Computed values

PBEsol gives monoclinic Ga2YAl2N5 in Cm (remark: doubtful) a m_e* of 0.41 m0.
GFN1-xTB (tight binding) gives monoclinic SnGe2Si21 in Cm a m_e* of 0.37 m0.
PBEsol gives orthorhombic YScAlInN4 in Pmm2 a m_e* of 0.46 m0.
PBE predicts that Mg2BeCd2Te5 in R3m has a m_e* of 0.13 m0.